[PBE0-D3(BJ)//ωB97X-D3(BJ)] gas-phase dissociative electron attachment e⁻ + SiMe2(OMe) → SiMe2 + OCH3⁻ (remark: not checked against measurements): minimum energy thermochemically required for the reaction at 0 K = 2.37 eV
[r2SCAN-D4//ωB97X-D3(BJ)] electron-induced heterolytic cleavage of gas-phase GeBr into the Ge cation and the Br anion (remark: not checked against measurements): minimum energy thermochemically required for the reaction at 0 K = 8.28 eV
[PBE0-D3(BJ)//ωB97X-D3(BJ)] the gas-phase dissociative electron attachment e⁻ + MoCp(CO)2(NO) → MoCp(CO)(NO)⁻ + CO (remark: not checked against measurements): minimum energy thermochemically required for the reaction at 0 K = 0.79 eV
[CCSD(T)//ωB97X-D3(BJ)] gas-phase ion-pair formation e⁻ + AlMe(Me-amd) → Al(Me-amd)⁺ + CH3⁻ + e⁻, Me-amd: N,N'-dimethylacetamidinato (remark: not checked against measurements): minimum energy thermochemically required for the reaction at 0 K = 8.58 eV
[ωB97M-V//ωB97X-D3(BJ)] reaction AlH3(g) + e⁻ → AlH2(g) + H⁻(g) (remark: not checked against measurements): minimum energy thermochemically required for the reaction at 0 K = 2.88 eV
[PBE0-D3(BJ)//ωB97X-D3(BJ)] dissociative electron ionisation of an isolated IrO2Br molecule into IrO2⁺, atomic bromine and 2 outgoing electrons (remark: not checked against measurements): minimum energy thermochemically required for the reaction at 0 K = 13.62 eV
[B2GP-PLYP-D3(BJ)//ωB97X-D3(BJ)] electron ionization of gaseous HfCl with loss of a neutral chlorine atom to leave Hf⁺ + 2e⁻ (remark: not checked against measurements; includes a large, rough spin-orbit shift; spin-contaminated; an atom's spin-orbit lowering may be too small): minimum energy thermochemically required for the reaction at 0 K = 11.58 eV
[B2GP-PLYP-D3(BJ)//ωB97X-D3(BJ)] the gas-phase dissociative electron attachment e⁻ + NbOF → NbF + O⁻ (remark: not checked against measurements): minimum energy thermochemically required for the reaction at 0 K = 6.32 eV
[PBE0-D3(BJ)//ωB97X-D3(BJ)] the gas-phase dissociative electron attachment e⁻ + SiCpH3 → SiH3 + Cp⁻ (remark: not checked against measurements): minimum energy thermochemically required for the reaction at 0 K = 1.13 eV
[ωB97M-V//ωB97X-D3(BJ)] gas-phase dissociative electron attachment e⁻ + ZnHEt → ZnH + C2H5⁻ (remark: not checked against measurements): minimum energy thermochemically required for the reaction at 0 K = 3.10 eV
[CCSD(T)//ωB97X-D3(BJ)] the gas-phase dissociative ionization e⁻ + AlH(tBu) → AlH + tBu⁺ + 2 e⁻ (remark: not checked against measurements): minimum energy thermochemically required for the reaction at 0 K = 8.21 eV
[ωB97M-V//ωB97X-D3(BJ)] the gas-phase dissociative ionization e⁻ + AsI3 → AsI2 + I⁺ + 2 e⁻ (remark: not checked against measurements): minimum energy thermochemically required for the reaction at 0 K = 12.08 eV
[ωB97M-V//ωB97X-D3(BJ)] gas-phase dissociative electron attachment e⁻ + Co(MeCp)(CO)2 → Co(CO)2⁻ + MeCp (remark: not checked against measurements; the double hybrid and the other functionals disagree; a ground state's spin is unsure; spin-contaminated): minimum energy thermochemically required for the reaction at 0 K = 2.62 eV
[B2GP-PLYP-D3(BJ)//ωB97X-D3(BJ)] gas-phase ion-pair formation e⁻ + SiMe2F(NHSiMe3) → SiMe2(NHSiMe3)⁺ + F⁻ + e⁻ (remark: not checked against measurements): minimum energy thermochemically required for the reaction at 0 K = 8.91 eV
[r2SCAN-D4//ωB97X-D3(BJ)] gas-phase CO⁺ formation via e⁻ + Mo(CO)5(N2) → Mo(CO)4(N2) + CO⁺ + 2e⁻ (remark: not checked against measurements): minimum energy thermochemically required for the reaction at 0 K = 15.54 eV
[PBE0-D3(BJ)//ωB97X-D3(BJ)] the gas-phase dissociative ionization e⁻ + SeO → Se + O⁺ + 2 e⁻ (remark: not checked against measurements): minimum energy thermochemically required for the reaction at 0 K = 18.21 eV
[ωB97M-V//ωB97X-D3(BJ)] reaction AlCl3(PH3)(g) + e⁻ → AlCl2(PH3)(g) + Cl⁻(g) (remark: not checked against measurements): minimum energy thermochemically required for the reaction at 0 K = 1.70 eV
[r2SCAN-D4//ωB97X-D3(BJ)] the gas-phase dissociative electron attachment e⁻ + Ru(CO)3 → Ru(CO)2⁻ + CO (remark: not checked against measurements): minimum energy thermochemically required for the reaction at 0 K = 0.41 eV
[ωB97M-V//ωB97X-D3(BJ)] the gas-phase dissociative ionization e⁻ + n-C3F7OCF=CF2 → CF2CFOCF2CF2 + CF3⁺ + 2 e⁻, parent molecule: perfluoro(propyl vinyl ether): minimum energy thermochemically required for the reaction at 0 K = 12.92 eV
[ωB97M-V//ωB97X-D3(BJ)] the gas-phase ion-pair formation e⁻ + BHMe2 → BHMe⁺ + CH3⁻ + e⁻ (remark: not checked against measurements): minimum energy thermochemically required for the reaction at 0 K = 11.31 eV
[r2SCAN-D4//ωB97X-D3(BJ)] the gas-phase ion-pair formation e⁻ + [ZnCl2]2 → ZnCl2⁺ + ZnCl2⁻ + e⁻ (remark: not checked against measurements): minimum energy thermochemically required for the reaction at 0 K = 11.00 eV
[r2SCAN-D4//ωB97X-D3(BJ)] dissociation of gas-phase SbCl3(OH2) on electron capture into neutral Cl and a loose fragment complex of overall formula SbCl2(OH2)⁻ (remark: not checked against measurements; a ground state's spin is unsure): minimum energy thermochemically required for the reaction at 0 K = 1.54 eV
[r2SCAN-D4//ωB97X-D3(BJ)] dissociative electron attachment to gas-phase RhCl(CO) producing RhCl⁻ and CO (remark: not checked against measurements; a ground state's spin is unsure): minimum energy thermochemically required for the reaction at 0 K = 0.73 eV
[r2SCAN-D4//ωB97X-D3(BJ)] gas-phase electron-impact dissociative ionization e + AlH(AsH3) → AlH⁺ + AsH3 + 2e (remark: not checked against measurements; the neutral has a lower form): minimum energy thermochemically required for the reaction at 0 K = 8.28 eV
[PBE0-D3(BJ)//ωB97X-D3(BJ)] gas-phase ion-pair formation e⁻ + AlMe(SH) → Al(SH)⁺ + CH3⁻ + e⁻ (remark: not checked against measurements): minimum energy thermochemically required for the reaction at 0 K = 10.33 eV
[B2GP-PLYP-D3(BJ)//ωB97X-D3(BJ)] the gas-phase dissociative electron attachment e⁻ + [NbF5]2 → NbF5⁻ + NbF5 (remark: not checked against measurements): minimum energy thermochemically required for the reaction at 0 K = -0.77 eV
[ωB97M-V//ωB97X-D3(BJ)] dissociative ionization of gaseous PtS by electron impact to give Pt + S⁺ + 2 e⁻ (remark: not checked against measurements; includes a large, rough spin-orbit shift; a ground state's spin is unsure): minimum energy thermochemically required for the reaction at 0 K = 14.08 eV
[B2GP-PLYP-D3(BJ)//ωB97X-D3(BJ)] GaClBr + Cl⁺ + 2e⁻ channel in the electron ionization of gas-phase GaCl2Br (remark: not checked against measurements): minimum energy thermochemically required for the reaction at 0 K = 16.94 eV
[PBE0-D3(BJ)//ωB97X-D3(BJ)] gas-phase ion-pair formation e⁻ + tBuSH → tBu⁺ + SH⁻ + e⁻, parent molecule: tert-butanethiol (remark: not checked against measurements): minimum energy thermochemically required for the reaction at 0 K = 7.45 eV
[CCSD(T)//ωB97X-D3(BJ)] reaction IrOBr4(g) + e⁻ → IrBr4(g) + O⁻(g) (remark: not checked against measurements; some of this molecule's thresholds have a large triples correction; a ground state's spin is unsure): minimum energy thermochemically required for the reaction at 0 K = 1.78 eV
[r2SCAN-D4//ωB97X-D3(BJ)] gas-phase electron-impact dissociative ionization e + CoH(CO)4 → CoH(CO)3⁺ + CO + 2e (remark: not checked against measurements; the double hybrid and the other functionals disagree): minimum energy thermochemically required for the reaction at 0 K = 9.83 eV
[ωB97M-V//ωB97X-D3(BJ)] dissociative electron ionisation of an isolated V(O)H2 molecule into V(O)H⁺, atomic hydrogen and 2 outgoing electrons (remark: not checked against measurements): minimum energy thermochemically required for the reaction at 0 K = 10.60 eV